DFT results

* L10 MnPd (P4/mmm): HSE06 (remark: not the ground state) density of states N(E) averaged over approximately E_F ± 0.2 eV 0.338 states/eV per atom, DOS spin polarization near E_F -18.27 %, largest atomic spin magnetic moment 4.482 μ_B [experiment: MnPd (CuAuI type, P4/mmm): ordered moment 4.4 μB (for Mn, 298 K, neutron diffraction)]
* HfCu2 (I4/mmm): rev-vdW-DF2 density of states N(E) averaged over approximately E_F ± 0.2 eV 0.476 states/eV per atom, ⟨v_F⟩ 2.797 10⁵ m/s
* InSnSb (P3m1), on the lattice of AuSnSb: LDA density of states N(E) averaged over approximately E_F ± 0.2 eV 0.400 states/eV per atom
* K2TiRuC6 (Fm-3m): r2SCAN density of states N(E) averaged over approximately E_F ± 0.2 eV 0.460 states/eV per atom
* WTi2S5Te (P3m1), on the lattice of WMo2S5Te: PBEsol density of states N(E) averaged over approximately E_F ± 0.2 eV 0.563 states/eV per atom, DOS spin polarization near E_F 26.32 %, largest atomic spin magnetic moment 0.464 μ_B
* NiAs-type TiAs (P63/mmc), at 6 GPa: LDA density of states N(E) averaged over approximately E_F ± 0.2 eV 0.755 states/eV per atom, ⟨v_F⟩ 3.219 10⁵ m/s
* HfAlC2 (P4/mmm): HISS density of states N(E) averaged over approximately E_F ± 0.2 eV 0.485 states/eV per atom, ⟨v_F⟩ 5.044 10⁵ m/s, Hill-averaged shear modulus G_H 102.1 GPa, Young's modulus (Voigt–Reuss–Hill average) 262.7 GPa, C11 370.5 GPa, C12 184.9 GPa
* TiGe (P2_13): HISS density of states N(E) averaged over approximately E_F ± 0.2 eV 0.637 states/eV per atom
* Ti2PtPdGa2 (P-6m2), at 8 GPa: HSE06 density of states N(E) averaged over approximately E_F ± 0.2 eV 0.392 states/eV per atom
* Sc2Ru3Ni (R-3m): LDA density of states N(E) averaged over approximately E_F ± 0.2 eV 0.672 states/eV per atom
* YFe2Ga2C (P4/mmm): rMS-RPBEl density of states N(E) averaged over approximately E_F ± 0.2 eV 0.508 states/eV per atom
* YRh2Sn (I4/mmm), +3% shear strain between [110] and [001]: PBEsol density of states N(E) averaged over approximately E_F ± 0.2 eV 0.378 states/eV per atom, ⟨v_F⟩ 5.527 10⁵ m/s, E_strained − E_unstrained 3.521 meV atom⁻¹, shear stress 2.111 GPa
* HfNbRuZn (I4/mmm): MS-PBEl density of states N(E) averaged over approximately E_F ± 0.2 eV 0.692 states/eV per atom
* YZrCu2In2 (P-6m2): optB88-vdW density of states N(E) averaged over approximately E_F ± 0.2 eV 0.837 states/eV per atom
* Pd4InGaAl4 (C2/m), -1% uniaxial strain along [001]: optB86b-vdW density of states N(E) averaged over approximately E_F ± 0.2 eV 0.259 states/eV per atom
* Hf2GaN (R3m), at 5 GPa: r2SCAN density of states N(E) averaged over approximately E_F ± 0.2 eV 0.315 states/eV per atom, ⟨v_F⟩ 5.645 10⁵ m/s, isotropically averaged Drude plasma energy 4.454 eV, ħω_p,ab 4.893 eV, c-axis Drude plasma frequency 3.408 eV, ρ_0λ averaged over transport directions 15.57 10⁻¹⁶ Ω m²
* VOs (Pm-3m): r2SCAN density of states N(E) averaged over approximately E_F ± 0.2 eV 1.277 states/eV per atom, ⟨v_F⟩ 3.898 10⁵ m/s
* BaNbNiAs2 (I-4m2): HSE06 density of states N(E) averaged over approximately E_F ± 0.2 eV 0.543 states/eV per atom
* IrIn6 (P4/mmm): LDA (VWN) (remark: doubtful) density of states N(E) averaged over approximately E_F ± 0.2 eV 0.491 states/eV per atom
* LuNiF6 (R-3): TM density of states N(E) averaged over approximately E_F ± 0.2 eV 0.506 states/eV per atom, DOS spin polarization near E_F 100 %, largest atomic spin magnetic moment 0.915 μ_B
* W6PtAl (Pm-3), on the lattice of Nb6PtAl: HSE12s density of states N(E) averaged over approximately E_F ± 0.2 eV 0.311 states/eV per atom
* Ti3RuCu4 (P4/mmm): LDA (VWN) density of states N(E) averaged over approximately E_F ± 0.2 eV 0.557 states/eV per atom, largest atomic spin magnetic moment 0.001 μ_B
* Ga3B2P3Sb2 (R3m), +0.5% biaxial strain in the (0001) plane: PBEsol density of states N(E) averaged over approximately E_F ± 0.2 eV 0.118 states/eV per atom, E_strained − E_unstrained 0.480 meV atom⁻¹, average in-plane normal stress (+ tensile, − compressive) 0.743 GPa
* PdNiIn2 (P4/mmm): vdW-DF-cx density of states N(E) averaged over approximately E_F ± 0.2 eV 0.385 states/eV per atom, ⟨v_F⟩ 8.065 10⁵ m/s
* LuSc2S3 (P-3m1): r²SCAN+SOC density of states N(E) averaged over approximately E_F ± 0.2 eV 0.471 states/eV per atom
* Nb2Ag (I4/mmm): HSE06 density of states N(E) averaged over approximately E_F ± 0.2 eV 0.505 states/eV per atom
* L12 TaIr3 (Pm-3m), at 4 GPa: HISS density of states N(E) averaged over approximately E_F ± 0.2 eV 0.187 states/eV per atom, ⟨v_F⟩ 8.896 10⁵ m/s
* Zr2N2Te (P6_3/mmc), at 5 GPa: revTPSS density of states N(E) averaged over approximately E_F ± 0.2 eV 0.100 states/eV per atom
* ordered Sn0.5Ge0.5 (C2/m): MS0 density of states N(E) averaged over approximately E_F ± 0.2 eV 0.425 states/eV per atom, ⟨v_F⟩ 10.30 10⁵ m/s
* Ta2C (R-3m), on the lattice of Zr2C: r2SCAN density of states N(E) averaged over approximately E_F ± 0.2 eV 0.528 states/eV per atom, ⟨v_F⟩ 2.823 10⁵ m/s, isotropically averaged Drude plasma energy 2.283 eV, ħω_p,ab 2.241 eV, ρ_0λ averaged over transport directions 26.88 10⁻¹⁶ Ω m², basal-plane ρλ 31.36 10⁻¹⁶ Ω m²
* Hf2IClBr4 (Pm): LDA density of states N(E) averaged over approximately E_F ± 0.2 eV 0.465 states/eV per atom
* TiN (P-62m): SCAN density of states N(E) averaged over approximately E_F ± 0.2 eV 0.823 states/eV per atom